DFT results

CaMgRuH6 in F-43m, #216, Fe atom occupying a Ru lattice site, 1 in 4 | PBEsol | substitution energy 0.4 eV